First-principles data

Q: What does r2SCAN+D3(BJ)-ATM+SOC give for Ag9Ge2O8I (C2/m)?
A: The near-Fermi-level density of states (DOS, window half-width ≈ 0.4 eV) is 0.211 states/eV per atom.

Task: estimate the r2SCAN+rVV10 result for Au substituting for Ni in Ni2SiO4 (Fd-3m) (1 in 16).
Answer: net spin magnetic moment per cell 31 Bohr magnetons and largest local magnetic moment (spin contribution) 1.685 Bohr magnetons

Q: What does DFT-HSE06 give for the (1 1 0) facet of MnFe3Ni2 (P4mm) (slab thickness = 8.0 Å) (remark: doubtful)?
A: The vacuum work function is 4.48 eV.

Task: estimate the DFT (LDA) result for a (001) film of MnSi2 (about 15 Å thick).
Answer: near-Fermi-level density of states (DOS, window half-width ≈ 0.2 eV) 0.633 states/eV per atom, spin polarisation of the electronic states near the Fermi level 18.35 % and largest local magnetic moment (spin contribution) 0.835 Bohr magnetons